{"formula": "B27 FeB", "xc": "r2SCAN", "interband contribution to ε2 at 0.5 eV": 57, "interband contribution to ε2 at 0.75 eV": 47, "interband contribution to ε2 at 1 eV": 41, "interband contribution to ε2 at 1.25 eV": 37, "interband contribution to ε2 at 1.5 eV": 27, "interband contribution to ε2 at 2 eV": 22}
{"formula": "Cs₂NaAu₂", "sg": "C2/c, No. 15", "xc": "r2SCAN", "interband contribution to ε2 at 0.5 eV": 25, "interband contribution to ε2 at 0.75 eV": 12, "interband contribution to ε2 at 1 eV": 5.2, "interband contribution to ε2 at 1.25 eV": 4.7, "interband contribution to ε2 at 1.5 eV": 5.6, "interband contribution to ε2 at 2 eV": 6.1}